Simulation summary

Within DFT-r2SCAN, In substituting for Al in BaZn2AlSn in I4mm (1 in 5) is found to have a lattice constant a of 4.656 Å, a lattice constant c of 11.27 Å, a mean distance from the doped site to its 5 nearest neighbours of 2.821 Å and a change in volume per atom of 1.312 %.